{"formula": "ordered In₀.₃₇₅Ga₀.₆₂₅P", "sg": "Amm2, No. 38", "case": "Sn_P defect (site 1 of 5), sublattice concentration 1/16", "xc": "r²SCAN+SOC", "remark": "doubtful", "substitutional energy [eV]": 2.0}
{"formula": "Sn₆SiO₈", "sg": "I4̄m2, No. 119", "case": "Zn_Sn defect, sublattice concentration 1/12", "xc": "r²SCAN+D3(BJ)", "substitutional energy [eV]": 0.6}
{"formula": "Sc-V-Ni compound Sc₂VNi₉", "sg": "P4/mmm, No. 123", "case": "Nb_V defect, sublattice concentration 1/4", "xc": "N12", "remark": "doubtful: it includes the strain energy of another functional's geometry", "substitutional energy [eV]": -0.4}
{"formula": "delafossite ScCuO2", "sg": "R-3m", "case": "Fe substituting for Cu, 1 in 7", "xc": "DFT (PBEsol)", "remark": "doubtful: the run may have ended in a false, metastable or unconverged electronic or spin state", "substitutional energy [eV]": 0.9}
{"formula": "Ni₃ZnO₇ (nickel zinc oxide)", "sg": "R3̄, No. 148", "case": "S_O defect (next to 3 Ni), sublattice concentration 1/28", "xc": "optB88-vdW", "remark": "doubtful: it includes the strain energy of another functional's geometry", "substitutional energy [eV]": 1.1}
{"formula": "Ba-Mg-Pd-Zn compound BaMgPdZn", "sg": "R3m, No. 160", "case": "In_Mg defect, sublattice concentration 1/8", "xc": "DFT (PBEsol)", "substitutional energy [eV]": -0.2}
{"formula": "CoPtSe₄ (cobalt platinum selenide)", "case": "Ga_Co defect in a sheet, sublattice concentration 1/6", "xc": "SevenNet-l3i5 (machine-learned potential)", "substitutional energy [eV]": -0.6}
{"formula": "chalcopyrite magnesium silicon arsenide", "sg": "I4̄2d, No. 122", "case": "Ga_Mg defect, sublattice concentration 1/16", "xc": "MACE-MPA-0+D3(BJ) (machine-learned potential)", "substitutional energy [eV]": 0.5}
{"formula": "L12 VIr₃", "case": "In_Ir defect, sublattice concentration 1/24", "xc": "optB88-vdW", "remark": "doubtful: it includes the strain energy of another functional's geometry", "substitutional energy [eV]": 1.4}
{"formula": "trirutile zinc tantalate", "case": "Na_Ta defect, sublattice concentration 1/8", "xc": "BLYP", "remark": "doubtful: it includes the strain energy of another functional's geometry", "substitutional energy [eV]": 12.0}
{"formula": "L10 AuCu", "case": "Mo_Au defect, sublattice concentration 1/16", "xc": "DFT (PBEsol)", "substitutional energy [eV]": 1.5}
{"formula": "Ca₅As₃ (calcium arsenide)", "sg": "P6₃/mcm, No. 193", "case": "Sr_Ca defect (14-fold site), sublattice concentration 1/20", "xc": "vdW-DF-cx", "remark": "doubtful: it includes the strain energy of another functional's geometry", "substitutional energy [eV]": 0.1}
{"formula": "PbBiO₂F", "sg": "P2₁/m, No. 11", "case": "Li_Pb defect, sublattice concentration 1/6", "xc": "optPBE-vdW", "remark": "doubtful: it includes the strain energy of another functional's geometry", "substitutional energy [eV]": 0.2}
{"formula": "TaMoS₄ (tantalum molybdenum sulfide)", "sg": "R3m, No. 160", "case": "Fe_Ta defect, sublattice concentration 1/4", "xc": "HSE06+D3(BJ)", "substitutional energy [eV]": 2.6}
{"formula": "La-Zn-Ga compound LaZnGa₃", "sg": "I4mm, No. 107", "case": "Li_Ga defect (5-fold site), sublattice concentration 1/15", "xc": "HSE06 hybrid DFT", "remark": "doubtful: it includes the strain energy of another functional's geometry", "substitutional energy [eV]": 0.4}
{"formula": "cinnabar-type mercuric selenide", "case": "Re_Hg defect, sublattice concentration 1/12", "xc": "HSE06 hybrid DFT", "substitutional energy [eV]": 2.7}
{"formula": "K2NiF4-type Ba₂ZrO₄", "case": "Si_O defect (next to 1 Zr), sublattice concentration 1/20", "xc": "DFT (PBEsol)", "substitutional energy [eV]": 8.5}
{"formula": "CsCl-type VRu", "case": "Ir_V defect, sublattice concentration 1/16", "xc": "PET-OMat-S (machine-learned potential)", "substitutional energy [eV]": 0.2}
{"formula": "MgZnSnO4", "sg": "Cm", "case": "S substituting for O (site 5 of 6), 1 in 16", "xc": "DFT (PBEsol)", "substitutional energy [eV]": 3.1}
{"formula": "CaNi4B", "sg": "P6/mmm", "case": "Al substituting for B, 1 in 6", "xc": "r2SCAN meta-GGA", "substitutional energy [eV]": 1.1}
{"formula": "beta-K2SO4-type barium orthosilicate", "case": "Ge_Si defect, sublattice concentration 1/4", "xc": "r2SCAN meta-GGA", "substitutional energy [eV]": 3.9}
{"formula": "PtTa₂Se₆ (platinum tantalum selenide)", "case": "W_Ta defect in a sheet, sublattice concentration 1/6", "xc": "HSE06 hybrid DFT", "substitutional energy [eV]": 2.0}
{"formula": "V2GaC", "sg": "P63/mmc", "case": "Nb substituting for Ga, 1 in 8", "xc": "r²SCAN+SOC", "substitutional energy [eV]": 0.7}
{"formula": "KLiZnO₂ (potassium lithium zinc oxide)", "sg": "C2/m, No. 12", "case": "Cd_Zn defect, sublattice concentration 1/6", "xc": "DFT (PBEsol)", "substitutional energy [eV]": 1.2}